Computed values

PET-MAD-S 1.6 (machine-learned potential) predicts that Ba2LiCuAs2 in Amm2 has an enthalpy of formation of -1.0 eV per atom. r²SCAN gives Pt8CuAg3 in P-4m2 (remark: doubtful: it includes the strain energy of another functional's geometry) an E_mix (ref. Pt2Ag and Pt2Cu, both Fd-3m) of 2.969 meV atom⁻¹. LDA predicts that a neutral S monovacancy (V_S) in anhydrous calcium sulfate in I41/a (relative to the pure elements, supercell of 24 atoms) (remark: doubtful: it includes the strain energy of another functional's geometry) has a ΔEf of 9.9 eV. HISS predicts that the (11-20) surface plane of ordered Mg0.25Zn0.75Se0.75Te0.25 in P3m1 (6.2-Å-thick slab) has a calculated minimum direct energy gap of 3.355 eV. PBEsol+DMFT gives Sc5MoN6 in C2/m a maximum dynamically screened moment of a d shell in the paramagnetic state of 0.913 μB, a largest instantaneous d-shell magnetic moment of 1.900 μB and a quasiparticle mass enhancement of 1.743. PBEsol gives Pt2Cu in R-3m a DOS within ~0.2 eV of EF of 0.939 states/eV per atom and an average electron speed at the Fermi level of 4.873 10⁵ m/s. PBEsol predicts that a neutral In monovacancy (V_In) (site 1 of 7) in In7P2As4Sb in R3m (42 atoms/cell) (remark: doubtful: it relaxed to a cell whose proportions differ from the given one's by over 8%) has a calculated electronic gap between occupied and empty levels of 0.000 eV. r2SCAN+rVV10 gives the (10-10) surface plane of V2Fe3Si in P63/mmc (4.0-Å-thick slab) (remark: doubtful) a DOS within ~0.2 eV of EF of 0.672 states/eV per atom, a spin polarization near the Fermi level of -5.97 % and a maximum site-projected spin moment of 3.164 μB.